First-principles data

Compound, Symmetry, Theory, Remark, Result
lithium metaniobate, C2/m, WC, doubtful: it includes the strain energy of another functional's geometry, energy relative to the R-3 phase 29.95 meV per atom
InGaS2, P-6m2, r²SCAN+D3(BJ), -, calculated lowest direct band-gap energy E_dir 1.465 eV